First-principles data

At the optB88-vdW//r2SCAN+rVV10 level, the reaction [C6H6N]* + Ru(EtCp)2 → EtCp* + [C6H6N]Ru(EtCp) (Ru(EtCp)2 = bis(ethylcyclopentadienyl)ruthenium) at a full inhibitor layer of aniline (bound by aniline → C6H6N* + ½ H2; 5.4 per nm²), less one molecule per cell, on clean (111) facet of Cu (1.48 nm² cell) (remark: not checked against measurements; a surface atom is drawn up, over an unknown barrier) shows a reaction energy (from the separated reactants to the separated products) of 3.59 eV.

According to r2SCAN+rVV10, the reaction MoCl5 → MoCl4* + Cl* at a full inhibitor layer of acetone (bound by acetone → C3H5O* + ½ H2; 4.7 per nm²) on clean (110) facet of W (1.48 nm² cell) (remark: not checked against measurements; a product has no bond to the surface, and might desorb; the inhibitors move aside, over an unknown barrier) has a reaction energy (from the separated reactants to the adsorbed products) of -1.76 eV.

At the rev-vdW-DF2//r2SCAN+rVV10 level, the reaction MoO2Cl2 → MoO2Cl* + Cl* at a full inhibitor layer of (dimethylamino)trimethylsilane (bound by SiMe3(NMe2) → SiC3H9* + C2H6N*; 1.1 per nm²) on Ru(0001), with a quarter layer of O in hcp hollows (2×2) (1.76 nm² cell) (remark: not checked against measurements) shows a reaction energy (from the separated reactants to the adsorbed products) of -2.39 eV.

According to rev-vdW-DF2//r2SCAN+rVV10, the reaction N-H* + MoOCl4 → N-MoOCl3* + HCl on α-cristobalite SiO2(101) with a surface NH2 density of 4.9 nm⁻² (1.63 nm² cell) (remark: not checked against measurements; the slab has a lower form; the surface is metastable, as it has a lower form) has a reaction energy (from the separated reactants to the separated products) of -0.23 eV.